DFT results

crystal, space group, case, functional, lowest optical phonon frequency at Γ (imaginary shown as negative) [cm⁻¹]
Be2SrAs2, P-3m1, -, PBEsol, 72.57
Be2Zn3CdSe2Te4, C2, -1% uniaxial strain along [100], HSE06, 47.25
HfSi4C5, No. 8, -, PET-OMat-S (machine-learned potential), 103.2
V5Fe, No. 123, -, r²SCAN, 113.1
Li2ThSnSe4, No. 10, -, PBEsol, 37.73
Heusler HfPd2Sn, Fm-3m, +0.8% biaxial strain in the (001) plane, HSE06, 93.21
Mg3PBr3, No. 221, -, LDA, 39.42
Zr2Hf3Ir, R-3m, -, HSE06, 52.08